DFT results

Calculations on B on the Si site (B_Si) in 3C-silicon carbide (space group F-43m, no. 216) (3C polytype, charge 0, spin 1/2, about C3v symmetry, nucleus: C with 3 Si at 1.86 Å, with the most spin) with HSE06 hybrid DFT yield a smallest-magnitude principal value of the ¹³C hyperfine tensor of 29.4 MHz, an A(¹³C) principal value (second largest in magnitude) of 29.4 MHz, a largest-magnitude principal value of the ¹³C hyperfine tensor of 188 MHz and a core-polarization contribution to the ¹³C isotropic hyperfine coupling constant of -60.3 MHz.